DFT results

When As1 In3 P2 Te3 Zn3 (space group Cm) is calculated with BLYP+D3 (remark: doubtful: it includes the strain energy of another functional's geometry), the formation energy referenced to the R3m phases of ZnInAsTe and ZnInPTe is -0.492 meV/atom.